aqueous reaction H2O2 + H16GeO2Si9 (SMILES O[Si]1(O)[SiH]2[SiH2][SiH]3[SiH2][SiH]([SiH2]2)[SiH2][GeH]1[SiH2]3) → H2O + H16GeO3Si9 (SMILES O[Si]1(O)[O][GeH]2[SiH2][SiH]3[SiH2][SiH]([SiH2][SiH]1[SiH2]3)[SiH2]2), undissociated molecules at 1 mol/L in pure water, no explicit solvent by PBE0-D3(BJ)/SMD//B3LYP-D4 (remark: checked against only a few measurements) → reaction free energy at 25 °C -424.8 kJ mol⁻¹
ordered Ga$_{0.75}$Al$_{0.25}$P (P$\bar{4}$3m), Pd$_{Al}$, an ordered alloy by HSE06 → FWHM at 300 K of the luminescence from electron capture by a centre of charge 0 0.26 eV
amorphous In2O3, In atom (bonded to 5 O; 3.66 Å from the defect) at interstitial H (charge +1; as a hydroxyl; nearest metals In at 2.6 Å, In at 2.6 Å, In at 2.6 Å, In at 2.7 Å and In at 2.8 Å) by r2SCAN (remark: such values missed their lab check, which had only other elements; a learned potential made the glass) → ¹¹⁵In quadrupolar coupling constant C_Q -219 MHz, electric-field-gradient (EFG) asymmetry η 0.07
elementary step Al(CH$_{3}$)$_{2}$Cl* → Al(CH$_{3}$)Cl* + CH$_{3}$* over the Al termination of Al$_{3}$Ta(110) in the presence of preadsorbed bromine (7.2 atoms/nm²), 1.4 nm² cell by rev-vdW-DF2 (remark: this method missed its lab check on clean surfaces' barriers; the surface itself rearranges; the layer rearranges into a lower form than its reference; the barrier may be far too high, as the path may not begin at the reactant's lowest pose; counts from the reactant's rearranged layer; the top may be too high, as its layer is in a higher form than the reactant's; may include a further rebuilding of the surface) → activation barrier relative to the adsorbed reactant 1.34 eV